Calculated properties

r²SCAN predicts that Gd2NbO5 [Cm] has a total magnetic moment per atom of 0.0 μB per atom.

r²SCAN predicts that the (121) surface of Fe3B4 [Immm] has a surface energy σ of 1.9 J m-2.

r²SCAN predicts that rutile hafnium oxide has a heat of formation of -3.8 eV/atom. In experiments on HfO2 (monoclinic, P21/c), the formation enthalpy is -1144.7 kJ/mol (298 K).

r²SCAN gives the (112̄0) facet of hafnium nitride [P6₃/mmc, #194] a surface energy σ of 2.7 J m-2.

LAK gives KSb [P21/c] a total magnetic moment per atom of 0.0 μB per atom.

r²SCAN gives the (0001) facet of Ti₄Al₂N [P3̄m1, #164] a surface energy σ of 1.9 J m-2.

r²SCAN gives Ti₂GaSi [P2₁, #4] a crystallographic density D_x of 5.19 g cm⁻³, a formation energy with respect to competing phases of 14 meV/atom, a cohesive energy of 4.89 eV/atom and an electronic density of states at the Fermi level N(E_F) of 0.48 per eV per atom.

r²SCAN gives In₃Ge₂ [P321, #150] (treated as non-magnetic) a crystallographic density D_x of 6.03 g cm⁻³, a cohesive energy of 2.97 eV/atom and an electronic density of states at the Fermi level N(E_F) of 0.404 per eV per atom.

a learned potential, on a structure that the potential relaxed and DFT didn't predicts that MnIrB [Pnma] has a MLIP-relaxed volume (no DFT relaxation) of 11.45 Å³/atom, an energy of formation ΔE_f from a machine-learned interatomic potential at the geometry optimized with that potential rather than DFT of -0.312 eV/atom and a MLP-predicted formation energy with respect to competing phases for a structure relaxed by the MLP only, without DFT of 38 meV/atom.

r²SCAN gives the (011̄5) facet of AgNiO₃ [R3̄, #148] an electron work function of 6.2 eV.

r²SCAN+U+rVV10 gives TiCO₃ [R3̄c, #167] a crystallographic density D_x of 3.48 g cm⁻³ and a formation energy with respect to competing phases of 376 meV/atom.

r²SCAN+rVV10 predicts that Ta₅VBi₂ [I4/mcm, #140] has a volume of 19 Å³/atom.

r²SCAN+rVV10 gives Hf₂GeAs₃ [P4̄m2, #115] a volume of 18 Å³/atom.

r²SCAN predicts that Hf₂TiN₄ [C2/m, #12] has a volume of 11 Å³/atom.

r²SCAN+rVV10 predicts that TaNF2 [Imma] has a volume of 12 Å³/atom.

r²SCAN gives TiMnSi [Pnma, #62] a volume of 14 Å³/atom.

r²SCAN+rVV10 gives In₇P₅S₃ [R3m, #160] a total magnetic moment per atom of 0.0 μB per atom.

r²SCAN+U predicts that CoF3 [C2/c] has a crystallographic density D_x of 3.42 g cm⁻³ and a formation energy with respect to competing phases of 15 meV/atom. In experiments on CoF3 (hexagonal, R-3c), the density is 3.88 g/cm³.

the relaxation of a second structure type (r²SCAN) gives LiBeP [P63/mmc] a change in DFT band gap on going to the half-Heusler structure of -0.33 eV and a volume change on transformation to the half-Heusler structure of -8.7 %.

HSE06+D3 predicts that (C₂H₅ON)(As₄O₆) [P1̄, #2] has a calculated minimum vertical gap between the valence and conduction bands of 5.06 eV, a crystallographic density D_x of 2.98 g cm⁻³ and a formation energy with respect to competing phases of 107 meV/atom.

an optimally tuned hybrid with spin-orbit coupling gives LiCu₃Ti₂O₆ [C2/m, #12] a calculated VBM–CBM gap of 2.6 eV.

r²SCAN predicts that Ti₇Mn₂Cu₃O₂ [Imma, #74] has a volume of 13 Å³/atom.

r²SCAN gives Mg₄BeSi₅F₃₀ [P1, #1] a heat of formation of -3.5 eV/atom.

r²SCAN+rVV10 gives chalcopyrite LiInTe2 [I-42d] a shear modulus of elasticity of 12 GPa and a modulus of elasticity of 30 GPa.

r²SCAN gives Li₂CaC₄ [Pnma, #62] a heat of formation of 0.0 eV/atom.

r²SCAN gives Sr₅ZnP₄ [P1, #1] (treated as non-magnetic) a crystallographic density D_x of 3.39 g cm⁻³ and a cohesive energy of 3.49 eV/atom.

r²SCAN gives MgMnAl₂O₆ [R3̄, #148] a bulk modulus K of 229 GPa.

r²SCAN gives FeNiPd₂As₂ [P4̄m2, #115] a bulk modulus K of 112 GPa.

DD-RSH-CAM predicts that magnesium metasilicate [C2/m, #12] has a calculated VBM–CBM gap of 8.9 eV. In the lab, MgSiO3 (enstatite, Pbca) shows a band gap of 8.8 eV (300 K, normal-incidence specular reflectance).

GGA-PBEsol gives the (301) facet of Pd₂CoIn [I4/mmm, #139] a surface energy σ of 1.6 J m-2.

r²SCAN+rVV10 predicts that Ba₃PbTe₄ [Pm3̄m, #221] has a volume of 41 Å³/atom.

r²SCAN gives Cs₂BaBr₄ [I4̄2d, #122] a crystallographic density D_x of 4.31 g cm⁻³, a formation energy with respect to competing phases of 26 meV/atom and a cohesive energy of 3.48 eV/atom. In experiments on Cs2BaBr4 (phase not stated), the density is 4.4 g/cm³ (Eu-doped).